DFT results

At the r2SCAN meta-GGA level, chromium at the (101̄1)[12̄10] symmetric tilt grain boundary in hcp ruthenium (one solute atom per 0.66 nm²) (remark: this method missed its lab check) shows a segregation energy from a substitutional site in bulk Ru (negative if bound) (most stable site) of -0.22 eV.